Computed values

Crystal  Symmetry  Method  abs. cross section per particle volume (small sphere in water, 400–700 nm) [μm²/μm³]  abs. cross section per particle volume (small sphere in water, 700–1350 nm) [μm²/μm³]
InPt3Ca2Ge4  P-4m2, no. 115  r2SCAN meta-GGA  21  7.4
CuNbTi2  P4/mmm, no. 123  r2SCAN meta-GGA  15  4.5
Hf8C3N4  C2/m  r2SCAN meta-GGA  24  6.3
Ga4Sr2Ba  Immm, no. 71  r2SCAN meta-GGA  18  6.3
Ag5Mg6Ge  P2/m, no. 10  r2SCAN meta-GGA  11  2.8
Hf3Rh4Si4  Immm  r2SCAN meta-GGA  13  5.0
NiNb2Te5  Cmcm, no. 63  r²SCAN+rVV10  14  4.3
Ir6Ti2B  P4/mmm, no. 123  r2SCAN meta-GGA  5.5  2.8
RhNi2Nb2  P4/mbm, no. 127  r2SCAN meta-GGA  7.0  3.9
Ag2Ni4Si7  C2/m, no. 12  r2SCAN meta-GGA  13  5.2
Ti3Cu4Si6  I4/mmm  r2SCAN meta-GGA  12  4.1
Ag5Ru2La4  P2/m, no. 10  r2SCAN meta-GGA  18  5.2
Cd4RbAs2P  R-3m, no. 166  r²SCAN+rVV10  6.6  2.2
Cr2MoV3  P4/mmm, no. 123  r2SCAN meta-GGA  8.3  4.4
Al7C3N3  P63mc, no. 186  r2SCAN meta-GGA  1.7  1.0
AgNi2MnN  P4/mmm, no. 123  r2SCAN meta-GGA  18  6.3